Simulation summary

BrClK (C2/m) by DFT-HSE06 -> computed energy band gap 3.60 eV